{"formula": "PbSnO3", "sg": "#148", "case": "P = 10 GPa", "xc": "vdW-DF2", "remark": "doubtful: it relaxed to a cell whose proportions differ from the given one's by over 8%", "hole conductivity effective mass (directional harmonic mean) [m_0]": 1.571}
{"formula": "K2Ca2SbBi", "sg": "#99", "xc": "PET-OMAD-S (machine-learned potential)", "formation energy [eV atom⁻¹]": -0.76}
{"formula": "ZnGeO3", "sg": "#11", "xc": "LC-ωPBE", "computed min. direct gap [eV]": 9.123}
{"formula": "LuInSn2", "sg": "#129", "case": "shear strain of +4.5% between the [110] and [001] directions", "xc": "r²SCAN", "mean nearest-neighbor separation [Å]": 3.092, "min. Sn–1NN distance [Å]": 3.090, "first-shell Sn bond distance (max.) [Å]": 3.491}
{"formula": "Sc4CoAg3", "sg": "#123", "case": "[001] axis strained uniaxially by +1.2%", "xc": "EV93", "net spin moment [μB per atom]": 0.06}
{"formula": "HfAg3", "sg": "#221", "xc": "GGA-PBEsol", "atomic volume [Å^3/atom]": 18.1}
{"formula": "Ca4GeTe2S3", "sg": "#5", "case": "-2.4% axial strain along [100] at fixed cross-section", "xc": "r²SCAN", "elastic strain energy [meV/atom]": 5.037, "longitudinal stress in uniaxial tension (+) or compression (−) [GPa]": -2.478}
{"formula": "Zn2In2GaGe", "sg": "#1", "case": "+1.6% biaxial strain in (001), no Poisson relaxation", "xc": "HISS+SOC", "computed band gap E_g [eV]": 0.00}
{"formula": "Hg6S2Se3Te", "sg": "#6", "xc": "r²SCAN", "calculated density [g cm⁻³]": 7.684, "mean nearest-neighbor separation [Å]": 2.633, "unit-cell edge length a [Å]": 7.559, "b-axis length [Å]": 4.366, "length of lattice vector c [Å]": 10.69, "angle between the a and c axes of the conventional cell [degrees]": 90.13}
{"formula": "Pb4CuSe2Te3", "sg": "#107", "xc": "r²SCAN", "atomic volume [Å^3/atom]": 30.1}
{"formula": "BaCaMn4As4", "sg": "Pm", "xc": "WC", "net spin moment [μB per atom]": 0.01}
{"formula": "Sc4RuCo", "sg": "#97", "case": "P = 4 GPa", "xc": "rev-vdW-DF2", "computed band gap E_g [eV]": 0.00}
{"formula": "VNi8", "sg": "#139", "xc": "PET-OMat-S (machine-learned potential)", "elastic stiffness coefficient c44 [GPa]": 134.3, "Poisson's ratio from the Hill-averaged bulk and shear moduli": 0.303, "longitudinal sound velocity v_l (polycrystalline) [km s⁻¹]": 6.093, "shear sound speed (polycrystalline) [km s⁻¹]": 3.239, "Debye temperature from elastic constants [K]": 485.9}
{"formula": "PbHgSeTe", "sg": "#99", "case": "in the PbSnSeTe lattice", "xc": "GGA-PBEsol", "D(E) averaged from about 0.2 eV below to about 0.2 eV above E_F [states/eV per atom]": 0.510}
{"formula": "stannite Cu2CdGeTe4", "case": "[001] axis strained uniaxially by +2%", "xc": "B1WC", "computed band gap E_g [eV]": 0.62}
{"formula": "Ti6PdSn", "sg": "#148", "xc": "optB88-vdW", "D(E) averaged from about 0.4 eV below to about 0.4 eV above E_F [states/eV per atom]": 1.267}